alpha-alumina (R$\bar{3}$c, no. 167), Ni interstitial defect, charge +1, spin 1/2, about Ci symmetry, nucleus: Ni with 6 O at 2.01 to 2.13 Å and 2 Al at 2.18 Å, part of the defect and with the most spin | PBEsol on HSE06 geometries (remark: not checked against measurements) | quadrupole coupling eQVzz/h of ⁶¹Ni: -80.6 MHz